Computed values

Task: estimate the ωB97M-V/SMD//B3LYP-D4 result for the aqueous cleavage of the Si-N bond of Si(NH2)F2-N(SiH3)2 (a cluster model of silicon nitride) by HO2⁻ (keeping its O-O bond) (3 further explicit waters, etchant at 1 mol/L, associative path) (remark: this method missed its lab check).
Answer: electronic energy of the fourth intermediate (an adduct) with respect to the isolated reactants -142.1 kJ/mol, H-transfer TS5 electronic energy relative to the reactant asymptote -83.4 kJ/mol, electronic energy of the fifth intermediate (adduct) relative to the separated reactants -101.4 kJ/mol, electronic energy of the sixth transition state relative to the separated reactants, Si-N breaks -80.3 kJ/mol and electronic energy of the exit-channel complex relative to the separated-reactant asymptote -137.8 kJ/mol